First-principles data

DFT (r2SCAN) run on GeSiO4 (I-4) finished: phononic thermal conductivity κph parallel to the crystallographic a axis at 300 K from the BTE at the r2SCAN level = 14.44 W/m·K, lattice thermal conductivity along the b axis at 300 K (BTE, r2SCAN) = 14.44 W/m·K, lattice thermal conductivity along the c axis at 300 K (BTE, r2SCAN) = 9.41 W/m·K, phonon MFP at 50% of cumulative κL at 300 K from the Boltzmann transport equation with r2SCAN = 22.5 nm, average LTC at 300 K excluding isotope scattering, from r2SCAN Boltzmann transport calculations = 12.88 W/m·K, four-phonon scattering rate of heat-carrying phonons normalized to their total rate at 300 K (Boltzmann equation, r2SCAN functional) = 35.5 %
DFT (r2SCAN) run on As1 Ca1 Cu1 (Pnma) finished: phononic thermal conductivity κph parallel to the crystallographic a axis at 300 K from the BTE at the r2SCAN level = 0.72 W/m·K, lattice thermal conductivity along the b axis at 300 K (BTE, r2SCAN) = 0.95 W/m·K, lattice thermal conductivity along the c axis at 300 K (BTE, r2SCAN) = 0.68 W/m·K, phonon MFP at 50% of cumulative κL at 300 K from the Boltzmann transport equation with r2SCAN = 12.9 nm, average LTC at 300 K excluding isotope scattering, from r2SCAN Boltzmann transport calculations = 0.78 W/m·K, four-phonon scattering rate of heat-carrying phonons normalized to their total rate at 300 K (Boltzmann equation, r2SCAN functional) = 21.0 %
r2SCAN+rVV10 run on ordered AlSb0.5P0.5 (I-42d) finished: phononic thermal conductivity κph parallel to the crystallographic a axis at 300 K from the BTE at the r2SCAN level = 32.69 W/m·K, lattice thermal conductivity along the b axis at 300 K (BTE, r2SCAN) = 32.69 W/m·K, lattice thermal conductivity along the c axis at 300 K (BTE, r2SCAN) = 30.23 W/m·K, phonon MFP at 50% of cumulative κL at 300 K from the Boltzmann transport equation with r2SCAN = 544.0 nm, average LTC at 300 K excluding isotope scattering, from r2SCAN Boltzmann transport calculations = 32.25 W/m·K, four-phonon scattering rate of heat-carrying phonons normalized to their total rate at 300 K (Boltzmann equation, r2SCAN functional) = 7.5 %
DFT (r2SCAN) run on In1 O3 Sc1 (P63cm) finished: phononic thermal conductivity κph parallel to the crystallographic a axis at 300 K from the BTE at the r2SCAN level = 2.27 W/m·K, lattice thermal conductivity along the b axis at 300 K (BTE, r2SCAN) = 2.27 W/m·K, lattice thermal conductivity along the c axis at 300 K (BTE, r2SCAN) = 3.53 W/m·K, phonon MFP at 50% of cumulative κL at 300 K from the Boltzmann transport equation with r2SCAN = 20.3 nm, average LTC at 300 K excluding isotope scattering, from r2SCAN Boltzmann transport calculations = 2.70 W/m·K, four-phonon scattering rate of heat-carrying phonons normalized to their total rate at 300 K (Boltzmann equation, r2SCAN functional) = 11.4 %